formula	case	functional	remark	result
hydroxylated α-Al2O3(0001) slab carrying 15.3 bridging OH groups per square nanometer of surface	C atom (bonded to 3 H and N; one of 6 alike) of intact adsorbed Al(NMe2)3, coverage 0.73 per nm²	PBEsol ΔSCF on r2SCAN+rVV10 geometries	its lab check passed, but had no case like this	C 1s binding energy (referenced to the vacuum level of the adsorbate-free surface, calibrated to one measured line) 289.24 eV
bare Ge(100), with buckled dimers (p(2×2))	C atom (bonded to O and 2 C, and to Ge of the surface) of intact adsorbed acetone, coverage 0.78 per nm²	PBEsol ΔSCF on r2SCAN+rVV10 geometries	-	C 1s binding energy (referenced to the vacuum level of the adsorbate-free surface, calibrated to one measured line) 290.01 eV
silanol-terminated SiO2 (α-cristobalite, (101) face) with 4.9 single ≡Si–OH sites per nm²	C atom (in C12H14O3Y; bonded to H, O and 2 C) of the adsorbed product of the step O-Y(MeCp)2* + O3 → O-Y(MeCp)(MeCpO3)* (earlier: Y(MeCp)3 binds at O-H and loses MeCp as MeCpH), coverage 0.61 per nm²	r2SCAN ΔSCF on r2SCAN+rVV10 geometries	its lab check passed, but had no case like this; the product may have lower forms	C 1s binding energy (referenced to the vacuum level of the adsorbate-free surface, calibrated to one measured line) 291.67 eV
bare β-Si3N4(0001)	C atom (bonded to 3 C and Ru) of intact adsorbed Ru(EtCp)2, coverage 0.67 per nm²	PBEsol ΔSCF on r2SCAN+rVV10 geometries	its lab check passed, but had no case like this; the surface is metastable, as it has a lower form; partly dissociated, with a bond stretched by over 18%; less sure, as electrons probably drifted into a level that the hole pulls down	C 1s binding energy (referenced to the vacuum level of the adsorbate-free surface, calibrated to one measured line) 291.05 eV
pristine cobalt (0001) substrate	C atom (bonded to 3 H and N; one of 3 alike) of intact adsorbed NMe3, coverage 1.19 per nm²	PBEsol ΔSCF on r2SCAN+rVV10 geometries	its lab check passed, but had no case like this	binding energy of the C 1s photoemission line (zero at the Fermi level, calibrated using one measured line) 285.50 eV
monoclinic HfO2(001) hydroxylated to 7.6 bridged OH groups/nm²	C atom (bonded to H and 2 C; one of 3 alike) of intact adsorbed pyridine, coverage 0.95 per nm²	HSE06 ΔSCF on r2SCAN+rVV10 geometries	its lab check passed, but had no case like this	C 1s binding energy (referenced to the vacuum level of the adsorbate-free surface, calibrated to one measured line) 290.78 eV
bare GaAs(110)	C atom (bonded to H and 2 C; C-C 1.38 to 1.43 Å) of intact adsorbed Pt(MeCp)Me3, coverage 0.74 per nm²	PBEsol ΔSCF on r2SCAN+rVV10 geometries	its lab check passed, but had no case like this; partly dissociated, with a bond stretched by over 18%	C 1s binding energy (referenced to the vacuum level of the adsorbate-free surface, calibrated to one measured line) 289.06 eV
Ru(0001)-p(2×2)-O (θ = 1/4, hcp sites)	C atom (in C4H11NSi; bonded to 2 H, N and C; one of 2 alike) of reacted SiH3(NEt2) (split into C4H11NSi (on O and Ru) and 2 × H (on Ru)), coverage 0.99 per nm²	RPBE ΔSCF on r2SCAN+rVV10 geometries	its lab check passed, but had no case like this; other products may be lower	binding energy of the C 1s photoemission line (zero at the Fermi level, calibrated using one measured line) 285.33 eV
hydroxylated anatase TiO2(001) slab with 4.7 terminally bound OH per nm² of surface	C atom (in C9H24N3Ti; bonded to 3 H and C; one of 3 alike) of the adsorbed product of the step O-H* + Ti(NEtMe)4 → O-Ti(NEtMe)3* + HNEtMe, coverage 0.78 per nm²	r2SCAN ΔSCF on r2SCAN+rVV10 geometries	its lab check passed, but had no case like this; the real surface's full reconstruction is left out; the product may have lower forms	C 1s binding energy (referenced to the vacuum level of the adsorbate-free surface, calibrated to one measured line) 289.80 eV
bare Cu(100)	C atom (bonded to 3 H and C) of intact adsorbed acetic acid, coverage 0.99 per nm²	RPBE ΔSCF on r2SCAN+rVV10 geometries	the hole is probably overscreened in this small cell; a charge-transfer final state, so the main line may lie higher	binding energy of the C 1s photoemission line (zero at the Fermi level, calibrated using one measured line) 286.27 eV
Si(111), with one CH3 on each top Si atom	C atom (in C2H4; bonded to 2 H and C, and to C of the surface) of reacted C2H4 (turned into C3H7 (with CH3 from the slab, on Si)), coverage 0.87 per nm²	HSE06 ΔSCF on r2SCAN+rVV10 geometries	other products may be lower	C 1s binding energy (referenced to the vacuum level of the adsorbate-free surface, calibrated to one measured line) 288.96 eV
pristine platinum (111) substrate	C atom (in C6H14NSi; bonded to H, N and 2 C; one of 2 alike) of reacted SiH3(NiPr2) (split into C6H14NSi (on Pt) and 3 × H (on Pt)), coverage 0.94 per nm²	RPBE ΔSCF on r2SCAN+rVV10 geometries	its lab check passed, but had no case like this; other products may be lower; a charge-transfer final state, so the main line may lie higher	binding energy of the C 1s photoemission line (zero at the Fermi level, calibrated using one measured line) 285.69 eV
bare Mo(110)	C atom (bonded to H, 2 C and Hf; one of 7 alike) of intact adsorbed Hf(MeCp)2Me(OMe), coverage 0.65 per nm²	PBEsol ΔSCF on r2SCAN+rVV10 geometries	its lab check passed, but had no case like this; partly dissociated, with a bond stretched by over 18%; at best metastable, as a reacted form is lower	binding energy of the C 1s photoemission line (zero at the Fermi level, calibrated using one measured line) 284.80 eV
amorphous InGaZnO4 with a surface OH density of 6.9 nm⁻²	C atom (in C7H12NOZr; bonded to H, 2 C and Zr; one of 5 alike) of the adsorbed product of the step O-Zr(C5H5)(NMe2)2* + H2O → O-Zr(C5H5)(NMe2)(OH)* + HNMe2 (earlier: ZrCp(NMe2)3 binds at O-H and loses NMe2 as HNMe2), coverage 0.86 per nm²	HSE06 ΔSCF on r2SCAN+rVV10 geometries	its lab check passed, but had no case like this; one small patch, and a learned potential made the glass; the surface is metastable, as it has a lower form; the product may have lower forms	C 1s binding energy (referenced to the vacuum level of the adsorbate-free surface, calibrated to one measured line) 289.28 eV
clean β-Ga2O3(010) slab	C atom (bonded to 3 H and C; one of 2 alike) of intact adsorbed iPrOH, coverage 0.73 per nm²	PBEsol ΔSCF on r2SCAN+rVV10 geometries	its lab check passed, but had no case like this; the surface is metastable, as it has a lower form	C 1s binding energy (referenced to the vacuum level of the adsorbate-free surface, calibrated to one measured line) 290.71 eV
pristine iridium (111) substrate	C atom (bonded to 3 H and N; one of 4 alike) of intact adsorbed W(NtBu)2(NMe2)2, coverage 0.63 per nm²	r2SCAN ΔSCF on r2SCAN+rVV10 geometries	its lab check passed, but had no case like this	binding energy of the C 1s photoemission line (zero at the Fermi level, calibrated using one measured line) 284.87 eV